First-principles data

With GGA-PBE, we obtain for Hf2CSi [R-3m, #166] (with the lattice vectors of Ta2CSi) a density of electronic states g(E) within roughly 0.2 eV on either side of the Fermi level of 0.296 states/eV per atom and a mean Fermi velocity ⟨vF⟩ of 6.292 10⁵ m/s.
Calculations on ordered WS0.25Se1.75 [Pm, #6] (biaxially strained by -0.5% in the (001) plane) with PBE+D3(BJ) yield a lattice parameter a of 5.624 Å, a unit cell dimension b of 3.248 Å, a c-axis lattice parameter of 12.75 Å, a crystal density of 9.410 g/cc, an average nearest-neighbour interatomic distance of 2.500 Å and a shortest W–X distance (X in the first shell) of 2.407 Å.